Calculated properties

[r2SCAN+rVV10] amorphous Al66La34 oxynitride with 47% N (remark: a learned potential made the glass): mass density (ρ) = 4.582 g/cm3, Young's modulus = 128 GPa, average coordination number of the cations = 4.92, bond length averaged over all bonds = 2.164 Å, formation energy per atom (E_form) = -2.42 eV atom⁻¹
[r2SCAN+rVV10] non-crystalline Si0.75Al0.19Y0.06O0.495N0.92 (remark: a learned potential made the glass): mass density (ρ) = 3.105 g/cm3, Young's modulus = 192 GPa, average coordination number of the cations = 4.18, bond length averaged over all bonds = 1.799 Å, formation energy per atom (E_form) = -1.78 eV atom⁻¹
[r2SCAN+rVV10] amorphous Bi38Ba29La23Nb10 oxide (remark: a learned potential made the glass): mass density (ρ) = 6.436 g/cm3, Young's modulus = 43.0 GPa, average coordination number of the cations = 5.51, bond length averaged over all bonds = 2.426 Å, formation energy per atom (E_form) = -2.52 eV atom⁻¹
[r²SCAN] a-Fe80B13Nb7 (remark: a learned potential made the glass): mass density (ρ) = 7.574 g/cm3, average CN = 12.4, bond length averaged over all bonds = 2.552 Å, formation energy per atom (E_form) = 0.0725 eV atom⁻¹
[r2SCAN+rVV10] amorphous Ge32As29Se39 (remark: a learned potential made the glass): mass density (ρ) = 4.679 g/cm3, Young's modulus = 29.3 GPa, average CN = 2.95, bond length averaged over all bonds = 2.447 Å, formation energy per atom (E_form) = -0.0716 eV atom⁻¹
[r2SCAN+rVV10] amorphous Zr35Hf34Y31 oxide (remark: a learned potential made the glass): mass density (ρ) = 6.782 g/cm3, Young's modulus = 140 GPa, average coordination number of the cations = 6.51, bond length averaged over all bonds = 2.184 Å, formation energy per atom (E_form) = -3.77 eV atom⁻¹
[r2SCAN+rVV10] non-crystalline 79.5HfO2-15.1Al2O3-5.4Sc2O3 (mol%) (remark: a learned potential made the glass): mass density (ρ) = 7.721 g/cm3, Young's modulus = 148 GPa, average coordination number of the cations = 5.92, bond length averaged over all bonds = 2.047 Å, formation energy per atom (E_form) = -3.61 eV atom⁻¹
[r2SCAN+rVV10] amorphous Si49Ge20Te31 (remark: a learned potential made the glass): mass density (ρ) = 4.213 g/cm3, Young's modulus = 52.1 GPa, average CN = 3.38, bond length averaged over all bonds = 2.470 Å, formation energy per atom (E_form) = 0.114 eV atom⁻¹